[PBEsol ΔSCF on r²SCAN geometries] 2H-WSe2 (P63/mmc), O on Se's site next to O on Se's site, 2H polytype, at the measured lattice, charge 0, atom: W with 2 O at 2.07 Å and 4 Se at 2.53 to 2.54 Å, 2.1 Å from the defect (remark: such values missed their lab check, which had only other elements): W 4f core-electron binding energy shift (ΔCEBE) relative to the pristine lattice = 0.53 eV
[PBEsol ΔSCF on r²SCAN geometries] a-Al₂O₃ between two W(110) contacts (6.2 extra O/nm²), W atom (bonded to 1 O at 2.04 Å and 10 W at 2.62 to 3.27 Å; bonded to the added O; 2.2 Å into the electrode from the electrode's outer plane) at interstitial O (3.3 Å into the electrode from the electrode's outer plane) in a stack (remark: atoms' shifts narrowly missed their lab check; one small model of the interface; the stack has a lower, rebuilt form): change in the same atom's W 4f binding energy on introducing the defect = 0.16 eV, W 4f initial-state shift referenced to the same atom without the defect = 0.24 eV, final-state component of the W 4f CLS vs. the same atom in the defect-free cell = -0.08 eV
[r²SCAN ΔSCF] 2H-tungsten(IV) sulfide, carbon-vacancy pair (C(S)–V(W)), 2H polytype, at the measured lattice, charge 0, atom: W with 5 S at 2.26 to 2.39 Å, 2.5 Å from the defect (remark: such values missed their lab check, which had only other elements): W 4f core-electron binding energy shift (ΔCEBE) relative to the pristine lattice = -0.42 eV, initial-state component of the tungsten 4f XPS chemical shift, referenced to the defect-free host = -0.32 eV, final-state relaxation contribution to the W 4f BE shift from the perfect-lattice value = -0.10 eV
[HSE06 ΔSCF on HSE06+D3(BJ) geometries] monolayer WSe₂ capped with amorphous HfO₂, W atom (bonded to 6 Se at 2.51 to 2.53 Å; 3.2 Å into the monolayer WSe2 from the interface) in a stack (remark: atoms' shifts narrowly missed their lab check; one small model of the interface): core-level W 4f binding-energy shift (relative to the mean line inside the monolayer WSe2) = -0.01 eV